Calculated properties

ωB97M-V//r2SCAN+rVV10 with a CCSD(T) cluster correction predicts that the reaction O-H* + SiH(NMe2)3 → O-SiH(NMe2)2* + HNMe2 (first ligand exchange) on Ge(100)-(2×1) with OH-Ge-Ge-H dimers, all oriented the same way along the row (1.28 nm² cell) (remark: not checked against measurements) has a precursor-state adsorption energy before reaction (negative = bound) of -0.86 eV, an overall reaction energy, from separated reactants to separated products of -1.00 eV, a ΔE_rxn from the separated reactants to the adsorbed products, prior to desorption of -1.24 eV and an energy needed to release the adsorbed product into the gas phase of 0.23 eV.